Relaxed structures from a DFT study of TaF5 adsorbed on Al-terminated Al3Ta(110) precovered with 17.9 Ta per nm²

They can include metastable forms and reference structures, such as a clean host or a free molecule. Learned potentials proposed many of the starting structures, and made any amorphous part.

A slab (Al66F5Ta44), relaxed in rev-vdW-DF2 with the first 48 atoms held:
115
Lattice="10.8783 0 0 -2.7196 12.8247 0 0 0 27.5" pbc="T T F"
Al 1.36 2.138 6
Al 4.079 2.138 6
Al 6.799 2.138 6
Al 9.518 2.138 6
Al -1.36 6.412 6
Al 1.36 6.412 6
Al 4.079 6.412 6
Al 6.799 6.412 6
Al -1.36 10.687 6
Al 1.36 10.687 6
Al 4.079 10.687 6
Al 6.799 10.687 6
Al 0 0 7.36
Ta 2.72 0 7.36
Al 5.439 0 7.36
Ta 8.159 0 7.36
Ta 0 4.275 7.36
Al 2.72 4.275 7.36
Ta 5.439 4.275 7.36
Al 8.159 4.275 7.36
Al 0 8.55 7.36
Ta 2.72 8.55 7.36
Al 5.439 8.55 7.36
Ta 8.159 8.55 7.36
Al 1.36 2.138 8.72
Al 4.079 2.138 8.72
Al 6.799 2.138 8.72
Al 9.518 2.138 8.72
Al -1.36 6.412 8.72
Al 1.36 6.412 8.72
Al 4.079 6.412 8.72
Al 6.799 6.412 8.72
Al -1.36 10.687 8.72
Al 1.36 10.687 8.72
Al 4.079 10.687 8.72
Al 6.799 10.687 8.72
Ta 0 0 10.079
Al 2.72 0 10.079
Ta 5.439 0 10.079
Al 8.159 0 10.079
Al 0 4.275 10.079
Ta 2.72 4.275 10.079
Al 5.439 4.275 10.079
Ta 8.159 4.275 10.079
Ta 0 8.55 10.079
Al 2.72 8.55 10.079
Ta 5.439 8.55 10.079
Al 8.159 8.55 10.079
Al 1.357 6.414 11.439
Al 4.076 6.411 11.434
Al -1.361 10.678 11.416
Al 1.359 10.689 11.427
Al 6.803 10.689 11.436
Al 1.359 2.143 11.529
Al 4.066 2.13 11.452
Al 6.803 2.139 11.456
Al 9.528 2.151 11.471
Al 6.799 6.403 11.46
Al 9.518 6.404 11.464
Al 4.083 10.699 11.452
Al 0.013 0.034 12.77
Al 5.433 0.018 12.794
Ta 8.175 0.014 12.816
Ta 0.007 4.306 12.838
Al 2.702 4.256 12.779
Ta 5.419 4.265 12.79
Al 8.163 4.277 12.843
Al -0.002 8.54 12.755
Al 5.441 8.549 12.781
Ta 8.15 8.533 12.792
Ta 2.729 8.567 12.767
Ta -0.006 12.784 12.761
Al -1.385 10.623 14.117
Al 1.411 10.659 14.135
Al 3.971 2.119 14.187
Al 6.782 2.137 14.219
Al 9.615 2.152 14.233
Al 1.369 6.474 14.183
Al 4.112 6.456 14.164
Al 9.476 6.45 14.244
Al 6.759 10.646 14.161
Al 4.098 10.722 14.225
Al 6.807 6.404 14.253
Al 1.353 2.133 15.184
Ta 8.132 12.631 15.447
Ta 5.47 0.023 15.53
Ta 2.73 4.44 15.472
Ta 0.029 8.616 15.46
Ta 5.436 8.559 15.501
Ta 5.426 4.247 15.64
Ta 8.125 4.191 15.642
Ta 2.778 8.591 15.641
Ta 0.025 12.574 15.563
Ta 8.12 0.116 15.707
Ta -0.031 4.49 15.725
Ta 8.127 8.621 15.698
Ta 3.715 2.182 16.911
Ta 9.955 1.965 17.006
Ta 4.121 6.414 17.02
Ta 6.785 10.777 17.034
Ta 6.67 2.209 17.116
Ta 6.882 6.255 17.134
Ta -1.283 6.609 17.102
Ta 1.443 6.644 17.073
Ta -1.342 10.5 17.149
Ta 1.367 10.608 17.069
Ta 4.073 10.75 17.059
Ta 1.506 0.662 17.699
Ta 1.253 3.407 17.832
Ta 8.859 4.13 18.603
F 9.299 2.128 18.986
F 7.104 3.027 18.991
F 7.199 5.493 19.009
F 9.556 6.058 19.103
F -0.012 4.005 19.425

A slab (Al66F5Ta44), relaxed in rev-vdW-DF2 with the first 48 atoms held:
115
Lattice="10.8783 0 0 -2.7196 12.8247 0 0 0 27.5" pbc="T T F"
Al 1.36 2.138 6
Al 4.079 2.138 6
Al 6.799 2.138 6
Al 9.518 2.138 6
Al -1.36 6.412 6
Al 1.36 6.412 6
Al 4.079 6.412 6
Al 6.799 6.412 6
Al -1.36 10.687 6
Al 1.36 10.687 6
Al 4.079 10.687 6
Al 6.799 10.687 6
Al 0 0 7.36
Ta 2.72 0 7.36
Al 5.439 0 7.36
Ta 8.159 0 7.36
Ta 0 4.275 7.36
Al 2.72 4.275 7.36
Ta 5.439 4.275 7.36
Al 8.159 4.275 7.36
Al 0 8.55 7.36
Ta 2.72 8.55 7.36
Al 5.439 8.55 7.36
Ta 8.159 8.55 7.36
Al 1.36 2.138 8.72
Al 4.079 2.138 8.72
Al 6.799 2.138 8.72
Al 9.518 2.138 8.72
Al -1.36 6.412 8.72
Al 1.36 6.412 8.72
Al 4.079 6.412 8.72
Al 6.799 6.412 8.72
Al -1.36 10.687 8.72
Al 1.36 10.687 8.72
Al 4.079 10.687 8.72
Al 6.799 10.687 8.72
Ta 0 0 10.079
Al 2.72 0 10.079
Ta 5.439 0 10.079
Al 8.159 0 10.079
Al 0 4.275 10.079
Ta 2.72 4.275 10.079
Al 5.439 4.275 10.079
Ta 8.159 4.275 10.079
Ta 0 8.55 10.079
Al 2.72 8.55 10.079
Ta 5.439 8.55 10.079
Al 8.159 8.55 10.079
Al 1.358 6.412 11.442
Al 4.074 6.407 11.442
Al 9.517 6.405 11.449
Al -1.363 10.679 11.414
Al 1.357 10.693 11.424
Al 4.084 10.7 11.448
Al 6.8 10.689 11.434
Al 1.36 2.149 11.53
Al 4.066 2.132 11.461
Al 6.801 2.14 11.461
Al 9.532 2.153 11.469
Al 6.796 6.404 11.457
Al -0.005 8.544 12.748
Al 0.012 0.04 12.761
Al 5.437 0.027 12.8
Ta 8.178 0.012 12.813
Ta 0.009 4.315 12.819
Al 2.716 4.257 12.812
Ta 5.425 4.261 12.83
Al 8.158 4.264 12.794
Al 5.432 8.538 12.778
Ta 8.145 8.53 12.779
Ta 2.721 8.569 12.76
Ta -0.01 12.784 12.772
Al -1.434 10.606 14.121
Al 1.399 10.659 14.128
Al 3.989 2.124 14.204
Al 6.816 2.134 14.234
Al 9.604 2.169 14.229
Al 4.101 6.436 14.184
Al 6.758 6.389 14.247
Al 9.485 6.445 14.195
Al 1.376 6.482 14.187
Al 6.744 10.63 14.16
Al 4.073 10.723 14.204
Al 1.361 2.112 15.203
Ta -0.026 8.608 15.448
Ta 8.075 12.655 15.431
Ta 5.463 0.019 15.522
Ta 8.14 4.278 15.498
Ta 2.753 4.418 15.543
Ta 5.411 8.577 15.49
Ta 2.732 8.584 15.628
Ta -0.034 12.504 15.562
Ta 0.023 4.492 15.689
Ta 8.092 8.514 15.693
Ta 5.412 12.823 15.716
Ta 5.427 4.124 15.822
Ta 3.704 1.944 16.986
Ta 9.921 2.09 16.962
Ta 4.05 6.498 17.041
Ta 1.361 10.63 17.047
Ta 7.05 2.285 17.115
Ta 6.794 6.251 17.138
Ta -1.366 6.575 17.068
Ta 1.286 6.713 17.073
Ta -1.409 10.471 17.147
Ta 4.03 10.735 17.056
Ta 6.832 10.743 17.055
Ta 1.3 0.603 17.694
Ta 1.527 3.337 17.802
Ta 4.885 4.13 18.647
F 4.429 2.113 18.935
F 6.63 3.036 19.032
F 6.477 5.503 19.047
F 4.1 6.052 19.062
F 2.845 3.983 19.369

A slab (Al66F5Ta44), relaxed in rev-vdW-DF2 with the first 48 atoms held:
115
Lattice="10.8783 0 0 -2.7196 12.8247 0 0 0 27.5" pbc="T T F"
Al 1.36 2.138 6
Al 4.079 2.138 6
Al 6.799 2.138 6
Al 9.518 2.138 6
Al -1.36 6.412 6
Al 1.36 6.412 6
Al 4.079 6.412 6
Al 6.799 6.412 6
Al -1.36 10.687 6
Al 1.36 10.687 6
Al 4.079 10.687 6
Al 6.799 10.687 6
Al 0 0 7.36
Ta 2.72 0 7.36
Al 5.439 0 7.36
Ta 8.159 0 7.36
Ta 0 4.275 7.36
Al 2.72 4.275 7.36
Ta 5.439 4.275 7.36
Al 8.159 4.275 7.36
Al 0 8.55 7.36
Ta 2.72 8.55 7.36
Al 5.439 8.55 7.36
Ta 8.159 8.55 7.36
Al 1.36 2.138 8.72
Al 4.079 2.138 8.72
Al 6.799 2.138 8.72
Al 9.518 2.138 8.72
Al -1.36 6.412 8.72
Al 1.36 6.412 8.72
Al 4.079 6.412 8.72
Al 6.799 6.412 8.72
Al -1.36 10.687 8.72
Al 1.36 10.687 8.72
Al 4.079 10.687 8.72
Al 6.799 10.687 8.72
Ta 0 0 10.079
Al 2.72 0 10.079
Ta 5.439 0 10.079
Al 8.159 0 10.079
Al 0 4.275 10.079
Ta 2.72 4.275 10.079
Al 5.439 4.275 10.079
Ta 8.159 4.275 10.079
Ta 0 8.55 10.079
Al 2.72 8.55 10.079
Ta 5.439 8.55 10.079
Al 8.159 8.55 10.079
Al 9.53 2.141 11.445
Al -1.361 6.414 11.44
Al 1.361 6.42 11.427
Al 4.076 6.41 11.448
Al -1.359 10.675 11.43
Al 1.362 10.69 11.446
Al 6.799 10.688 11.436
Al 1.36 2.136 11.533
Al 4.068 2.129 11.455
Al 6.798 2.138 11.462
Al 6.794 6.408 11.451
Al 4.082 10.7 11.458
Al 0.015 0.001 12.774
Al 5.433 0.017 12.816
Ta 8.171 0.011 12.815
Ta 0.009 4.318 12.784
Al 2.706 4.251 12.774
Ta 5.424 4.26 12.824
Al 8.167 4.274 12.78
Al 0 8.543 12.77
Al 5.437 8.545 12.779
Ta 8.149 8.538 12.788
Ta 2.728 8.571 12.786
Ta -0.003 12.782 12.775
Al 9.617 2.14 14.139
Al 3.984 2.117 14.2
Al 6.813 2.133 14.241
Al 6.792 6.408 14.221
Al 1.41 6.486 14.161
Al 4.12 6.46 14.199
Al 9.478 6.464 14.186
Al -1.356 10.604 14.168
Al 1.405 10.651 14.189
Al 4.087 10.713 14.243
Al 6.772 10.65 14.17
Al 1.358 2.147 15.155
Ta 8.142 4.26 15.494
Ta 2.768 4.418 15.465
Ta 0.021 8.527 15.496
Ta 5.468 8.558 15.481
Ta 8.157 12.642 15.472
Ta 5.486 0.063 15.564
Ta 0.018 4.54 15.595
Ta 0.035 12.633 15.586
Ta 8.128 0.033 15.733
Ta 5.447 4.189 15.698
Ta 2.762 8.568 15.693
Ta 8.16 8.556 15.7
Ta 3.653 2.176 16.942
Ta 9.862 2.152 16.889
Ta 6.746 6.398 17.046
Ta 6.789 10.695 17.036
Ta 9.4 6.315 17.149
Ta 4.023 6.391 17.074
Ta 1.347 6.555 17.084
Ta -1.37 10.558 17.14
Ta 1.339 10.627 17.069
Ta 4.022 10.768 17.078
Ta 7.003 2.318 17.166
Ta 1.345 0.737 17.709
Ta 1.236 3.474 17.819
F 5.438 6.468 18.685
F 9.021 5.45 19.067
F 7.29 3.073 19.156
Ta 9.311 3.381 19.164
F 0.329 4.045 19.663
F 9.45 2.059 20.481

A slab (Al66F5Ta44), relaxed in rev-vdW-DF2 with the first 48 atoms held:
115
Lattice="10.8783 0 0 -2.7196 12.8247 0 0 0 27.5" pbc="T T F"
Al 1.36 2.138 6
Al 4.079 2.138 6
Al 6.799 2.138 6
Al 9.518 2.138 6
Al -1.36 6.412 6
Al 1.36 6.412 6
Al 4.079 6.412 6
Al 6.799 6.412 6
Al -1.36 10.687 6
Al 1.36 10.687 6
Al 4.079 10.687 6
Al 6.799 10.687 6
Al 0 0 7.36
Ta 2.72 0 7.36
Al 5.439 0 7.36
Ta 8.159 0 7.36
Ta 0 4.275 7.36
Al 2.72 4.275 7.36
Ta 5.439 4.275 7.36
Al 8.159 4.275 7.36
Al 0 8.55 7.36
Ta 2.72 8.55 7.36
Al 5.439 8.55 7.36
Ta 8.159 8.55 7.36
Al 1.36 2.138 8.72
Al 4.079 2.138 8.72
Al 6.799 2.138 8.72
Al 9.518 2.138 8.72
Al -1.36 6.412 8.72
Al 1.36 6.412 8.72
Al 4.079 6.412 8.72
Al 6.799 6.412 8.72
Al -1.36 10.687 8.72
Al 1.36 10.687 8.72
Al 4.079 10.687 8.72
Al 6.799 10.687 8.72
Ta 0 0 10.079
Al 2.72 0 10.079
Ta 5.439 0 10.079
Al 8.159 0 10.079
Al 0 4.275 10.079
Ta 2.72 4.275 10.079
Al 5.439 4.275 10.079
Ta 8.159 4.275 10.079
Ta 0 8.55 10.079
Al 2.72 8.55 10.079
Ta 5.439 8.55 10.079
Al 8.159 8.55 10.079
Al 6.801 2.139 11.448
Al 1.357 6.414 11.444
Al 4.074 6.408 11.439
Al -1.361 10.678 11.418
Al 1.361 10.687 11.43
Al 4.083 10.695 11.448
Al 6.803 10.688 11.438
Al 1.363 2.147 11.533
Al 4.067 2.133 11.455
Al 9.531 2.153 11.467
Al -1.36 6.411 11.459
Al 6.797 6.407 11.462
Al 0.021 0.047 12.772
Al 5.438 0.018 12.79
Ta 8.178 0.01 12.796
Ta 0.007 4.311 12.837
Al 2.704 4.267 12.79
Ta 5.424 4.259 12.808
Al 8.164 4.285 12.8
Al -0.003 8.541 12.76
Al 5.437 8.534 12.784
Ta 8.146 8.54 12.796
Ta 2.727 8.567 12.774
Ta 0.003 12.782 12.757
Al -1.407 10.632 14.127
Al 1.379 10.657 14.146
Al 3.949 2.118 14.193
Al 6.783 2.123 14.196
Al 9.61 2.169 14.231
Al 4.095 6.443 14.178
Al 1.367 6.475 14.197
Al 9.467 6.455 14.227
Al 6.74 10.637 14.17
Al 4.064 10.705 14.211
Al 6.776 6.409 14.266
Al 1.316 2.15 15.224
Ta 8.084 12.668 15.449
Ta 5.436 0.032 15.533
Ta 8.114 4.226 15.52
Ta 2.729 4.414 15.495
Ta -0.011 8.614 15.46
Ta 5.385 8.56 15.499
Ta -0.019 12.598 15.555
Ta 8.09 0.031 15.652
Ta 5.432 4.184 15.661
Ta -0.04 4.516 15.733
Ta 2.733 8.588 15.661
Ta 8.091 8.605 15.703
Ta 3.693 2.099 16.927
Ta 9.855 2.026 17.035
Ta 6.824 2.127 17.048
Ta 4.134 6.441 17.013
Ta 1.487 6.56 17.105
Ta -1.308 6.688 17.1
Ta -1.375 10.523 17.127
Ta 1.366 10.693 17.064
Ta 4.063 10.704 17.059
Ta 6.795 10.804 17.053
Ta 6.933 6.096 17.164
Ta 1.374 0.644 17.719
Ta 1.254 3.378 17.84
F 8.26 2.396 18.653
Ta 9.256 4.372 18.674
F 7.267 5.179 18.979
F -1.141 6.372 19.156
F 0.407 4.366 19.424
F 8.992 4.042 20.542
